DFT results

With r²SCAN with HSE06 band edges, we obtain for interstitial Cl in GaAl3P4 (P-43m) (an ordered alloy, with the pure elements as reservoirs) (remark: a lower state may be missing; not checked against measurements) a formation energy with the Fermi level at midgap of 2.19 eV and an equilibrium charge state for a mid-gap Fermi level of 1 e.
Calculations on the etch step (*Ge)GeCl3 + HCl(g) → *GeH + GeCl4(g) (HCl breaking the last Ge-Ge back bond; once the site has reacted with 2 Cl2) on chlorine-passivated Si0.5Ge0.5(100)-2×1 surface with a single Cl bonded to every dimer atom (on the Ge atom starting with three Ge–Cl bonds (2.17, 2.17, 2.18 Å) and one Ge–Ge bond (2.57 Å), rupture of the 2.57 Å bond, 1.22 nm² per cell) with RPBE//r²SCAN+rVV10 (remark: r2SCAN+rVV10 missed its lab check on barriers; includes the strain of a crowded layer; one random arrangement of the alloy) yield a reaction barrier measured from the adsorbed initial state of -0.25 eV, a TS energy relative to isolated reactants of -0.19 eV and a maximum energy increase from any state to any later state along the reaction path, counting desorption of 0.06 eV.